First-principles data

* SiZnZr2 (space group Amm2): DFT (PBEsol) enthalpy of formation -0.67 eV per atom
* Cr3Fe10V (space group Amm2): MACE-MPA-0 (machine-learned potential) enthalpy of formation 0.01 eV per atom